Calculations on a free-standing (110) film of 7 cation layers cut from cubic (Fm-3m) HfO2 (bare, held to its symmetry) with PBEsol on r²SCAN+rVV10 geometries (remark: not checked against measurements; keeps its phase only while its symmetry is held) yield a surface energy γ (mean of both faces) of 1.55 J/m2, a ΔE_tot w.r.t. the bulk P21/c phase of 700.7 meV per cation and a magnitude of the vacuum potential step across the slab of 0.00 eV.